Computed values

crystal & space group & system & experimental value & functional & remark & result \\
\hline
Sr3Ti2HfO9 & No. 164 & - & - & DFT-HSE06 & - & computed direct gap E_g,dir 4.049 eV \\
MgSiO3 & No. 155 & P = 4 GPa & MgSiO3 (enstatite, Pbca) at ambient pressure: band gap = 8.8 eV (300 K, normal-incidence specular reflectance) & WC & - & computed band gap 5.4 eV \\
Pb2Zn4S5Se & No. 160 & - & - & PET-MAD-S 1.6 (machine-learned potential) & - & formation energy from the elements -0.8 eV atom⁻¹ \\
Mg2Si & No. 189 & - & Mg2Si (cubic, Fm-3m): formation enthalpy = -63.59 kJ/mol, or -0.2197 eV/atom & DFT-HSE06 & doubtful: it includes the strain energy of another functional's geometry & formation energy from the elements -0.1 eV atom⁻¹ \\
Ba2SrCaSb2 & No. 115 & - & - & r2SCAN+SOC & - & volume 39 Å3/atom \\
V2Cu3Ir3 & No. 187 & in the V2Ru3Ir3 lattice & - & DFT-PBEsol & - & e-ph resistivity at 300 K (I ∥ ab) 54.03 uOhm cm; c-axis electron-phonon resistivity at 300 K 33.06 uOhm cm; λ_e-ph 0.436; electronic mean free path at T = 300 K 3.736 nm \\
CuAlSnSe4 & I-4 & -2% biaxial strain in the (001) plane & - & DFT-HSE06 & - & computed direct gap E_g,dir 1.721 eV; E_strain 3.173 meV per atom; average in-plane stress (tensile positive) -1.024 GPa \\
Ga2Al4P3Sb3 & No. 156 & - & - & PET-MAD-S 1.6 (machine-learned potential) & - & Hill-averaged shear modulus G_H 34.15 GPa; Hill-averaged Young's modulus 86.46 GPa; elastic stiffness c11 105.4 GPa; elastic stiffness c12 40.60 GPa; elastic stiffness c13 30.86 GPa; elastic stiffness c33 140.4 GPa \\
AgCu3 & No. 47 & - & - & PBEsol+SOC & - & electronic density of states near the Fermi level (within about 0.2 eV) 0.308 states/eV per atom \\
RuPtO4 & Cmmm & - & - & SevenNet-0 (machine-learned potential) & - & volume 11 Å3/atom \\
HgF2 & No. 156 & - & - & r2SCAN+rVV10 & without LO-TO splitting & highest Γ-point phonon frequency 302 cm^-1 \\
Sr2SnSe3 & No. 164 & - & - & DFT-r2SCAN & - & formation energy from the elements -1.7 eV atom⁻¹ \\